unsupported 6-cation-layer HfO2 (100) slab cleaved from the centrosymmetric orthorhombic Pbcn phase, top and bottom surfaces each with 1 H2O added per 30 Å², Miller indices of the 4.9 × 5.7 × 5.2 Å cell; HSE06 on r2SCAN+rVV10 geometries (remark: not checked against measurements); E_form from bulk monoclinic P21/c and free molecular H2O at 0 K 344.6 meV per cation; polymorph energy of the bulk from which the slab was cut, measured from the monoclinic (P21/c) bulk 65.5 meV per cation
the aqueous cleavage of the Si-Si bond of SiH2F-SiH3 (a cluster model of silicon) by HF2⁻, 3 further explicit waters, etchant at 1 mol/L, associative path; PBE0-D3(BJ)/SMD//B3LYP-D4 (remark: this method missed its lab check; no saddle was found, so a constrained structure stands in for it); G_rel of the 1st TS (forming Si–F bond, 25 °C, zero at separated reactants) 31.7 kJ mol⁻¹
pristine Cu(111), full inhibitor layer of phenol (bound by phenol → C6H5O* + ½ H2), grafting density 4.7 molecules/nm², 1.48 nm² simulation cell; RPBE//r2SCAN+rVV10 (remark: r2SCAN+rVV10 missed its lab check on layers' densities and losses; the full layer is bonded otherwise than a lone molecule); average ΔE of reaction per molecule 0.90 eV; re-adsorption reaction energy of the least strongly bound molecule 1.55 eV
thermal ALD of MoSi2 on Si-terminated tetragonal MoSi2(112) from MoCl4, then SiH3N(CH3)2, doses: 10 Pa for 2 s then 100 Pa for 10 s, with 5 s purges; a mean-field microkinetic model on r2SCAN+rVV10//rev-vdW-DF2 (worse than guessing on published processes) (remark: this model missed its lab check; some by-products' volatility is assumed; saturation is unsure, as dense layers rebuild the surface; a dose's limit may be the assumed depth at some temperatures); ALD window lower temperature limit, 50–400 °C scan 275 °C; upper bound of the ALD temperature window, 50–400 °C scan 400 °C
atomic hydrogen incorporated interstitially just below the (100)-oriented Pd surface, H in its lowest-energy position at depths up to 2.15 Å, 1.6 atoms nm⁻²; rev-vdW-DF2; H z-coordinate relative to the top atoms of the clean slab (positive towards vacuum) -0.75 Å; shortest d(H–Pd) 1.75 Å; partial charge on H from Bader analysis -0.04 e
(111)-plane intrinsic stacking fault in a random GaAs0.5P0.5 solid solution with the zinc blende structure, without solute segregation; r²SCAN; normal expansion of the fault 0.033 Å
aqueous cleavage of the Si-O bond of Si(CH2SiH3)(OH)2-OSiH3 (a cluster model of a low-k film or a silane's monolayer) by water, model with 3 extra explicit waters, reacting associatively in pure water; ωB97M-V/SMD//B3LYP-D4 (remark: this method missed its lab check); electronic energy change on forming the reactant complex from the isolated reactants -38.9 kJ mol⁻¹; TS1 electronic energy relative to infinitely separated reactants (Si-O bond forming, 2 H transfers) 38.2 kJ mol⁻¹; Eel(adduct intermediate) − Eel(separated reactants) 34.2 kJ mol⁻¹; ΔE(TS2, Si–O cleavage + H transfer) vs. separated reactants 42.1 kJ mol⁻¹; E_elec(PC) rel. to isolated reactants -24.4 kJ mol⁻¹
an O vacancy holding two H in amorphous In-Ga-Zn oxide (In:Ga:Zn = 3:1:1), mean over sites; HSE06 (relaxed in HSE06) (remark: a learned potential made the glass; not checked against measurements); reaction energy of H2 gas with the vacancy to fill it, per H atom, charge 0 empty and 0 filled, Fermi level at the conduction band edge (CBM), negative if favorable 0.24 eV
Zn,O-codoped wurtzite GaN with 2.08% of the cation sites occupied by Zn and 2.08% of the anion sites by O, unstressed, disorder represented by a single Ga47ZnN47O quasirandom cell; r2SCAN+rVV10; volume/cation 22.64 Å^3; lattice parameter ratio c/a 1.629; average internal parameter u 0.3767
loss of one H atom from adsorbed CH3CH to the Rh(111) surface, leaving CH2CH* and H*; optB88-vdW//rev-vdW-DF2 (remark: not checked against measurements); reaction energy with each species adsorbed separately -0.02 eV
Si–N bond scission in Si(CH2SiH3)(OH)2-NHSiH3, a molecular model of SiCN, via acidic hydrolysis with H3O⁺ in water, with 3 extra explicit water molecules and 1 M etchant, via an associative route; LC-ωPBE-D3(BJ)/SMD//B3LYP-D4 (remark: this method missed its lab check; the change with temperature is unreliable; ωB97M-V's Si-N barriers are far below those from measured etch rates); common logarithm of the transition-state theory (TST) rate per bond per second in 1 molar etchant at 80 °C 4.3; common logarithm of the transition-state theory (TST) rate per bond per second in 1 molar etchant at 160 °C 3.9
WO3 in P21/c, monoclinic, boron in an interstitial position (B_{i}), μi = μi(pure element) for every species; r2SCAN with HSE06 band edges (remark: a lower state may be missing; not checked against measurements); formation energy with the Fermi level at midgap -5.82 eV; stable charge state q at midgap EF 3 e
MoSi2-type Au2Al, relaxed using the r2SCAN functional; r²SCAN (remark: the lattice has imaginary phonons at 295 K in one or more functionals); areal ballistic conductance for transport normal to the (001) plane 0.585 ×10¹⁵ S/m²; areal ballistic conductance for transport normal to the (100) plane 0.726 ×10¹⁵ S/m²; areal ballistic conductance for transport normal to the (110) plane 0.730 ×10¹⁵ S/m²; areal ballistic conductance for transport normal to the (101) plane 0.704 ×10¹⁵ S/m²; areal ballistic conductance for transport normal to the (111) plane 0.721 ×10¹⁵ S/m²
(Mg, Mo) co-doped monoclinic ZrO2 (P21/c) with 3.12% Mg and 3.12% Mo on the cation sites, unstressed, disorder represented by a single Zr30MgMoO64 quasirandom cell; HSE (remark: not checked against measurements); short lattice constant of the pseudocubic cell 5.141 Å; intermediate pseudo-cubic cell parameter 5.182 Å; long-axis lattice parameter of the pseudocubic cell 5.323 Å
interstitial Cl in amorphous Ga-Zn-O with an Ga/Zn atomic ratio of 1/2, charge -1, as a chloride ion, with Cl bonded to Ga at 2.44 Å, Zn at 2.77 Å; r²SCAN (remark: a learned potential made the glass); wavenumber of the highest harmonic normal mode of the defect in a frozen host 222 1/cm; Bader charge on that Cl atom -0.71 e
Rh on Ru's site in amorphous Ru80P20, mean over sites; RPBE on r2SCAN geometries (remark: not checked against measurements; a learned potential made the glass); ΔE_sub, reference: bulk Rh, bulk Ru -0.18 eV
Ge-I, nickel in an interstitial position (Ni_{i}), zero net charge; GGA-PBEsol; nickel–germanium distance for the 6 closest germanium neighbors 2.42 Å
pristine Mo(110), reaction C4H9S* + H2O → BuSH + OH* at a full inhibitor layer of butanethiol (bound by BuSH → C4H9S* + ½ H2; 5.9 per nm²), 1.54 nm² supercell, gas pressure 10 Pa; transition-state theory on optB88-vdW//r2SCAN+rVV10 (remark: r2SCAN+rVV10 missed its lab check on layers' densities and losses; a higher saddle may lie on the way; the loss may only thin the layer); log10 of the net turnover frequency in s⁻¹ at 150 °C, neglecting competing reactions -11.8; log10 of the net turnover frequency in s⁻¹ at 250 °C, neglecting competing reactions -8.2; log10 of the net turnover frequency in s⁻¹ at 350 °C, neglecting competing reactions -5.8; log10 of the net turnover frequency in s⁻¹ at 450 °C, neglecting competing reactions -4.1
wurtzite GaN doped with 8.33% Y on the cation sites, uniform switching path through layered-hexagonal, (0001) film, ε_biax = -1%, one quasirandom Ga44Y4N48 cell; r2SCAN+rVV10; Ps = ΔP/2 along the c axis 131.6 μC/cm2; mean anion shift relative to the cation sublattice 1.298 Å; effective charge per anion over the polarisation reversal path -2.94 e
gaseous CoCl3; r2SCAN-D4//PBE0-D3(BJ); energy of the broken-symmetry triplet relative to the quintet 72.8 kJ/mol
an isolated pair of neutral V and Mn atoms, lowest electronic state found, relative to the separate atoms; scalar-relativistic ωB97M-V (remark: not checked against measurements); interaction energy ΔE_int at 0.5 Å 1048.5 eV; interaction energy ΔE_int at 0.6 Å 527.7 eV; interaction energy ΔE_int at 0.7 Å 275.7 eV; interaction energy ΔE_int at 0.8 Å 150.7 eV; interaction energy ΔE_int at 0.9 Å 85.02 eV; interaction energy ΔE_int at 1 Å 47.88 eV
cubic Y2O3 in Ia-3, cubic, hydrogen in an interstitial position (H_{i}); DD-RSH-CAM (remark: a lower state may be missing; this method missed its lab check); highest stable charge state 1 e; lowest charge state that is stable -1 e
SiHCl(ads) → SiCl(ads) + H(ads) on NiSi(111) with mixed Ni/Si termination; harmonic transition-state theory on r2SCAN+rVV10//rev-vdW-DF2 (remark: the same calculation in rev-vdW-DF2 missed its lab check on barriers; the saddle is mainly another motion than the bond's breaking); log10(kf/s⁻¹) at 200 °C 9.9; log10(kf/s⁻¹) at 300 °C 10.3; log10(kf/s⁻¹) at 400 °C 10.7; log10(k_rev/s⁻¹) at 300 °C, per site at unit coverages 1.2
the aqueous cleavage of the Si-Ge bond of SiH(GeH3)2-GeH3 (a cluster model of SiGe) by OH⁻, 3 further explicit waters, etchant at 1 mol/L, associative path; ωB97M-V/C-PCM//B3LYP-D4 (remark: this method missed its lab check; ωB97M-V's barriers for Ge and SiGe are far above those from measured etch rates); Δ‡G at 25 °C (greatest increase from the reactants or any preceding local minimum) 43.5 kJ mol⁻¹; common logarithm of the transition-state theory (TST) rate per bond per second in 1 molar etchant at 25 °C 5.2